[hybrid DFT (HSE06)] Li3MoO3H3 (R3): ΔHf = -1.2 eV/atom
[r²SCAN+D3(BJ)-ATM] orthorhombic TaTe2 (Fmm2): DOS near EF (about ±0.2 eV) = 0.870 states/eV per atom, average Fermi velocity = 2.682 10⁵ m/s
[DFT (PBEsol)] tetragonal Sr4Sn3O10 (I4/mmm), under biaxial strain of +0.8% in the (100) plane: electron effective mass = 0.29 m_0
[PET-OMat-S (machine-learned potential)] rhombohedral ordered Cd0.2Zn0.8Se0.8Te0.2 (R3m) (remark: without LO-TO splitting): highest optical phonon frequency at Γ = 220 cm-1
[DD-r²SCANH] C10H10Br6IN2P (C2/m): theoretical minimum vertical band gap = 3.172 eV
[DFT (PBEsol)] orthorhombic Fe5Pt4Ni (Pmmm), under biaxial strain of +2.4% in the (001) plane: longest center-to-vertex distance in the Ni coordination polyhedron = 2.727 Å, relative change in the (001) interplanar spacing = -1.307 %
[r²SCAN+rVV10] monoclinic ordered Sc3Sn0.5Ge0.5Te2 (C2/m): DOS near EF (about ±0.4 eV) = 0.459 states/eV per atom
[DFT (PBEsol)] rhombohedral BaVF6 (R-3m): total magnetic moment per atom = 0.1 μB/atom